Calculated properties

Task: estimate the DFT (r2SCAN) result for selenium incorporated on the chlorine sublattice in K4HClBr2 (space group No. 10) (1 in 4) (remark: doubtful: differences from other cells or methods may come from unequal k-meshes, smearings or other settings).
Answer: highest spin magnetic moment among all atomic sites 0.791 μ_B